[HSE06+D3] As10O12S12 in R-3m: theoretical direct band gap = 2.87 eV, crystallographic density Dx = 2.57 g cm⁻³, signed distance to the hull of all other phases (positive above) = 152 meV per atom
[r2SCAN meta-GGA] RuSeSi in P21/c: theoretical direct band gap = 0.97 eV
[HSE06 hybrid DFT] GeP2Pt2S in Pm: theoretical direct band gap = 1.48 eV, crystallographic density Dx = 9.29 g cm⁻³, signed distance to the hull of all other phases (positive above) = 54 meV per atom
[HSE06 hybrid DFT] Zn5(NO3)2(OH)8·2H2O in C2/m: theoretical direct band gap = 4.85 eV
[HSE06 hybrid DFT] AsK3LiNa2P17 in P1: theoretical direct band gap = 2.41 eV, crystallographic density Dx = 2.03 g cm⁻³, signed distance to the hull of all other phases (positive above) = 20 meV per atom
[HSE06 hybrid DFT] Ca3MgTa2N6 in C2/m: theoretical direct band gap = 2.32 eV
[HSE06 hybrid DFT] TbCuTe2 in P3m1 (remark: 4f levels left out): theoretical direct band gap = 2.03 eV, theoretical band gap including spin-orbit coupling = 0.81 eV
[HSE06+D3] As2Ge2Se4Te in P-3m1: theoretical direct band gap = 0.53 eV, crystallographic density Dx = 6.15 g cm⁻³